RPBE//rev-vdW-DF2 predicts that Ir(100) with adsorbed CH3CO (remark: the same calculation in rev-vdW-DF2 missed its lab check) has a formation energy (gas-phase references: CH4, H2O, H2) of 2.11 eV.
r2SCAN meta-GGA gives V_N near the interfaces of SiO2 on polar-terminated GaN (0.7 Å into the GaN from interface 2, the N face, (000-1), of GaN against SiO2, at a site bonded to 3 Ga + 1 Si, Fermi level at the VBM of GaN, against N2 molecules) (remark: one site in one model; the defect moves or rebonds away from this site; includes a wider rearrangement of the stack; not checked against measurements) a ΔE_f, charge state +3 of -0.70 eV.
rev-vdW-DF2 gives SiN(C(CH3)(NCH3))(CH3) on the NiSi(010) surface terminated by both Ni and Si (axes b < a < c) (remark: this method missed its lab check) a formation energy (gas-phase reference states: CH4, NH3, SiH4, H2) of 2.14 eV.
HISS predicts that a-In-Ga-Zn-O (In:Ga:Zn = 2:1:3) containing an F_i defect (site where it relaxes to a fluoride ion in the -1 charge state, d(F–Zn) = 2.09 Å, d(F–In) = 2.27, 2.37 Å, E_F = E_C, μ_F = ½E(F2)) (remark: a learned potential made the glass; not checked against measurements; one site in one model) has a ΔE_f (charge -1) of -3.81 eV.